DFT results

Task: estimate the r²SCAN result for In substituting for Au in Ca2Pd3AuSi4 (P-4m2) (1 in 4).
Answer: cell length a 4.237 Å, c 9.948 Å, mean distance between the dopant and its 4 nearest neighbours 2.625 Å and relative change in mean atomic volume 0.774 %